We ran r²SCAN+rVV10 on an F atom (bonded to Ti of the surface) of reacted CF2 (split into CF (on Si and Ti) and F (on Ti)) on pristine (001) facet of C54-type TiSi2 (adsorbed at an areal density of 0.64/nm²) (remark: the thin slab distorts; the surface is metastable, as it has a lower form; other products may be lower) and found that its distance from adsorbate F to the bonded surface Ti atom is 1.80 Å and its z coordinate relative to the highest non-hydrogen atom of the slab without adsorbate is 1.9 Å.